F⁻ + NiCl⁺ ion-pair channel of gas-phase NiFCl under electron impact by PBE0-D3(BJ)//ωB97X-D3(BJ) (remark: not checked against measurements) -> minimum energy thermochemically required for the reaction at 0 K 10.51 eV
gaseous W(O)H2⁻, doublet, anion of: dihydridooxotungsten by B2GP-PLYP-D3(BJ)//ωB97X-D3(BJ) (remark: a ground state's spin is unsure) -> electronic energy of the S = 3/2 state relative to the S = 1/2 state 0.20 eV
first saddle point along the reaction coordinate for Si–O cleavage by OH⁻ in water (SiO2 modeled as a Si(OSiH3)2(OCH3)-OSiH3 cluster), 3 further explicit waters, etchant at 1 mol/L, associative path; at this point: Si-O forms by B3LYP-D4/C-PCM -> internuclear distance of the scissile Si–O bond to the leaving group 1.632 Å, imaginary frequency (absolute value) 155 cm-1, Si-O distance (forming bond) 2.446 Å, ∠(incoming group···central atom–leaving group) 82 degrees
gaseous NbCl4, name: niobium tetrachloride by ωB97M-V without VV10//ωB97X-D3(BJ) (remark: not checked against measurements) -> mean static electronic polarizability ⟨α⟩ 14.9 Å3
interstitial F atom beneath the tetragonal MoSi2(112) surface with Si termination, 1.2 F atoms/nm², most stable site 2.15 to 4.3 Å deep by rev-vdW-DF2 (remark: this method missed its lab check on pure metals) -> reaction energy for HF(g) → F(absorbed) + ½ H2(g) (negative if exothermic) 4.17 eV, E − E(F on surface) 5.93 eV
β-Si3N4(0001) with 6.0 NH2 and 6.0 NH per nm², etch step (*N)2(*NH)SiF + H2O(g) → (*N)2SiF(OH)···*NH2 (H2O adding across the Si-N back bond (to *NH); biaxially strained by +4%), 1.62 nm² cell by rev-vdW-DF2//r²SCAN+rVV10 (remark: r2SCAN+rVV10 missed its lab check on barriers) -> reaction barrier measured from the adsorbed initial state 1.43 eV, E(TS) − E(separated reactants) 1.02 eV, reverse barrier 0.56 eV
amorphous oxide of In and Ga in the atomic ratio 1:2, In atom (neighbours O at 2.07, 2.11, 2.12 and 2.35 Å; nearest metal Ga at 3.20 Å; 2.1 Å from the defect) at an O vacancy (charge +1; the missing O was bonded to 2 In and 1 Ga; nearest metals Ga at 1.9 Å, In at 2.1 Å, In at 2.7 Å, Ga at 3.5 Å and Ga at 3.5 Å) by LAK on r²SCAN geometries (remark: not checked against measurements; a learned potential made the glass; the isotropic part lacks core polarization; this form is never the stable one in HSE06) -> isotropic part of the ¹¹⁵In hyperfine tensor 1363 MHz, ¹¹⁵In HFCC (smallest-magnitude principal component) 1300 MHz, ¹¹⁵In hyperfine coupling tensor principal component (intermediate in magnitude) 1303 MHz, A_max(¹¹⁵In) (hyperfine principal value of largest magnitude) 1486 MHz
HfO2 in the antipolar Pbca phase with Sc substituting on 6.25% of cation sites and O-site vacancies on 1.56% (compensating) plus 1.56% (uncompensated) of O sites, stress-free, one quasi-random Hf30Sc2O62 cell by HSE06 on r²SCAN+rVV10 geometries (remark: not checked against measurements) -> energy relative to the polar orthorhombic Pca2_1 phase -7.6 meV per formula unit
zinc blende SiGe, nearest-neighbor v(Si)–Sn(Ge) pair, an ordered alloy, charge -2, atom: Sn with 3 Si at 2.74 Å and 3 Ge at 2.92 to 2.93 Å, part of the defect by r²SCAN ΔSCF (remark: such values missed their lab check, which had only other elements; the reference defect: metastable, as the same atoms form a lower defect; one k-point can split like atoms by about 0.3 eV) -> Sn 3d core-level binding energy shift relative to substitutional Sn on the Ge site in charge state 0 -0.41 eV, initial-state Sn 3d binding-energy shift with respect to the Sn_Ge defect with charge 0 -0.31 eV, final-state contribution to the Sn 3d core-level shift relative to Sn on the Ge site in charge state 0 -0.10 eV
[C6H5NH2···SiF(OSiH3)3]‡ transition state on the gas-phase pathway to HF + Si(OSiH3)3(NHC6H5), singlet path; second reactant: a molecular model of a fluoride; surface modeled: silica by ωB97X-D3(BJ) -> Si-N distance (forming bond) 1.86 Å, Mayer bond order between the bond-forming Si and N atoms 0.83
isolated S⁰–Cu⁰ atom pair, lowest electronic state found, classical scattering by the repulsive part of the potential, S striking Cu at rest, by laboratory energy by scalar-relativistic r²SCAN (remark: not checked against measurements) -> nuclear stopping cross section per target atom at a projectile energy of 150 eV 195 eV Å², nuclear stopping cross section per target atom at a projectile energy of 451 eV 356 eV Å², nuclear stopping cross section per target atom at a projectile energy of 1505 eV 629 eV Å², nuclear stopping cross section per target atom at a projectile energy of 4514 eV 890 eV Å²
parallel bilayer of InSe in AbbA AbbA stacking, at +1% biaxial strain, sites lettered from the bottom, anions in capitals by r²SCAN+rVV10 (remark: not checked against measurements) -> ΔE_stack w.r.t. AbbA BccB 90.48 meV per unit cell, interlayer distance between facing atomic planes 3.891 Å
reaction Si2Cl6* → 2 SiCl3* on Si-terminated NbSi2(10-12) precovered with 3.9 CH3O per nm², 1.53 nm² cell by harmonic transition-state theory on r²SCAN+rVV10//rev-vdW-DF2 (remark: the same calculation in rev-vdW-DF2 missed its lab check on clean surfaces' barriers; the surface itself rearranges; the layer rearranges into a higher form than its reference, and a lower one may exist; only an estimate, as no saddle converged; may be too fast, as any rise to the separated fragments isn't counted) -> log10 γ (reaction probability per gas-phase collision with the surface, no blocking by the layer, 300 °C) -6.8
the reaction HI* + O* → OH* + I* on Al/Sc-terminated Al3Sc(111) by harmonic transition-state theory on optB88-vdW//rev-vdW-DF2 (remark: the same calculation in rev-vdW-DF2 missed its lab check on barriers) -> log10 k_fwd (s⁻¹ per site, unit coverages) at 200 °C 9.9, log10 k_fwd (s⁻¹ per site, unit coverages) at 300 °C 10.2, log10 k_fwd (s⁻¹ per site, unit coverages) at 400 °C 10.5, lg(k_rev/s⁻¹) at 300 °C, site-normalised, unit coverages 6.0
reaction Ru(cyclo[C(CHCH3)CHCHCHCH])* → Ru* + cyclo[C(CHCH3)CHCHCHCH]* on Al-terminated RuAl(100) precovered with 7.4 Al per nm², 1.07 nm² cell by RPBE//rev-vdW-DF2 (remark: a lower path, on which other bonds change too, may exist; only an estimate, as no saddle converged) -> forward barrier Ea,fwd, referenced to the adsorbed reactant 1.94 eV
amorphous oxide of In and Ga in the atomic ratio 1:1, H atom (of a hydroxyl; nearest O at 0.979 and 1.80 Å; its O has In at 2.17 Å (which has 6 O), In at 2.29 Å (7 O), In at 2.31 Å (5 O)) at interstitial H (charge -1; as a hydroxyl; nearest metals In at 2.4 Å, Ga at 2.5 Å, In at 2.5 Å, In at 2.7 Å and Ga at 3.0 Å) by r2SCAN (remark: such values missed their lab check, which had only other elements; a learned potential made the glass; metals trap two of the electrons, and in HSE06 such forms are almost never as stable as charge +1; includes a lasting rearrangement of the glass) -> ²H quadrupole coupling constant C_Q 0.247 MHz, asymmetry parameter η of the electric field gradient tensor 0.08
amorphous oxide with a metal composition of In:Ga:Zn = 1:2:1, O atom (bonded to 3 Ga; 2.99 Å from the defect) at an O vacancy holding one H (charge +1; as H on metal; the missing O was bonded to 1 In, 1 Ga and 1 Zn; nearest metals Ga at 1.8 Å, In at 2.1 Å, Zn at 2.5 Å, Ga at 2.8 Å and Zn at 3.4 Å) by LAK on r²SCAN geometries (remark: such values missed their lab check; a learned potential made the glass) -> electric quadrupole coupling constant C_Q of the O-17 nucleus 3.96 MHz
F_O substitution in the Mo(110)/amorphous SiO2/Mo(110) sandwich containing 1.8 extra O per nm², 3.2 Å from the electrode's outer plane at interface 1, in the amorphous SiO2, at a site bonded to 2 Mo + 1 Si, 8.9×10¹³ per cm² by HSE06 (remark: one site in one model; the defect moves or rebonds away from this site; includes another atom's leaving its site; includes a wider rearrangement of the stack; only its sign was checked against measurements) -> ΔSBH for electrons (positive = increase in effective work function) 0.35 eV
Cu_2 cluster on the clean TiC(100) surface, unreacted with the surface by r²SCAN+rVV10 (remark: this method missed its lab check) -> energy of the heaped or upright form less the flat-lying form 1.21 eV
gas-phase DEA pathway from SnCl3(NH2) to the fragment anion NH2⁻ and its neutral counterpart SnCl3 by PBE0-D3(BJ)//ωB97X-D3(BJ) (remark: not checked against measurements) -> minimum energy thermochemically required for the reaction at 0 K 2.34 eV
low-density a-InGaZnO4 model with ρ = 5.24 g·cm⁻³, O atom (bonded to 1 In and 2 Ga; 2.38 Å from the defect) at an O vacancy holding one H (charge +1; as H on metal; the missing O was bonded to 2 In, 1 Ga and 1 Zn; nearest metals Ga at 1.8 Å, Zn at 2.0 Å, In at 2.5 Å, In at 3.1 Å and In at 3.7 Å) by LAK on r²SCAN geometries (remark: such values missed their lab check; a learned potential made the glass) -> electric quadrupole coupling constant C_Q of the O-17 nucleus 3.93 MHz
gas-phase reaction InH2(SH) → InH2 + SH by ωB97M-V//PBE0-D3(BJ) (remark: not checked against measurements) -> bond dissociation enthalpy at 298 K 333.1 kJ/mol, free energy change ΔG for the reaction at 298 K, 1 bar 292 kJ/mol, free energy change ΔG for the reaction at 500 K, 1 bar 263 kJ/mol, free energy change ΔG for the reaction at 700 K, 1 bar 236 kJ/mol
Mo-site Nb in free-standing 2H-MoSe2 single layer by HSE06 (remark: depends on the cell's size; such values missed their lab check) -> transition level ε(+/0) measured from the VBM -0.23 eV, transition level ε(+/0) measured down from the CBM 2.21 eV, vacuum-referenced (+1/0) charge transition level -5.95 eV
adsorption system of PF5 on hydroxylated Al2O3(0001) (α phase), 15.3 bridging OH nm^-2, coverage 0.73 per nm², intact by RPBE-D3//r²SCAN+rVV10 (remark: not checked against measurements; at best metastable, as a reacted form is lower in r2SCAN+rVV10; a bond of the surface opens) -> adsorption energy E_ads (negative = exothermic) -0.96 eV
bare NiAl(110) surface, surface Al atom (bonded to 6 Ni and 4 Al, and to Zn of the adsorbate; level with the adsorbate-free surface's top heavy atom; one of 2 alike) beside intact adsorbed ZnMe2, coverage 1.08 per nm² by PBEsol ΔSCF on r²SCAN+rVV10 geometries (remark: its lab check passed, but had no case like this; its calibration, in a metal, may not carry over; at best metastable, as a reacted form is lower) -> Al 2p3/2 BE (vs. EF, one-point calibration to experiment) 72.48 eV
reaction CHCHC(O)CHCCHC* + O* → CCHC(O)CHCCHC* + OH* on the Ru(0001) surface by optB88-vdW//rev-vdW-DF2 (remark: the same calculation in rev-vdW-DF2 missed its lab check) -> barrier height from the separately adsorbed reactants 1.49 eV
the gas-phase ion-pair formation e⁻ + GeH3(CF3) → GeH3⁺ + CF3⁻ + e⁻ by PBE0-D3(BJ)//ωB97X-D3(BJ) (remark: not checked against measurements) -> minimum energy thermochemically required for the reaction at 0 K 9.62 eV
polar orthorhombic ZrO2, Cd(Zr), with the pure elements as reservoirs by HSE06 (remark: a hybrid suits this metal reservoir poorly; not checked against measurements) -> formation energy with the Fermi level at midgap 7.84 eV, stable charge state q at midgap EF -2 e, formation energy (charge 0, Fermi level at VBM) 10.95 eV, formation energy (charge -2, Fermi level at VBM) 13.37 eV
Si–C bond hydrolysis of the low-k SiCOH model cluster SiF3-CH3 in liquid water, 4 further explicit waters, in pure water, associative path by ωB97M-V/C-PCM//B3LYP-D4 (remark: this method missed its lab check) -> G_rel of the product complex (25 °C, reference: infinitely separated reactants) -46.7 kJ/mol
Br in place of one Ni atom 2.0 Å below the ferromagnetic Ni(111) surface by RPBE on rescaled rev-vdW-DF2 geometries (remark: the same calculation in rev-vdW-DF2 missed its lab check on pure metals) -> formation energy of substitutional Br on the Ni site, with μ_Br from gas-phase HBr − ½ H2 and μ_Ni from ferromagnetic bulk Ni 3.31 eV, E_seg (vs. equivalent site 4.0 Å deep, negative when this site is preferred) 0.05 eV
gas-phase dissociation AsH2(NEtMe)⁺ → AsH(NEtMe)⁺ + H by ωB97M-V//ωB97X-D3(BJ) (remark: not checked against measurements; the ion is at best metastable) -> dissociation energy at 0 K 1.82 eV
(2×1)-reconstructed Si(100) surface with each dimer atom capped by a single H, band of the Si-H stretch of SiH bonded to three Si (2 modes per cell) at the reacting site after the step Si-H* + Si(nPr)Cl3 → Si-Si(nPr)Cl2* + HCl, 1.2 nm² cell by PBEsol (remark: the product may have lower forms) -> intensity-weighted centroid of the harmonic frequencies 2109 cm-1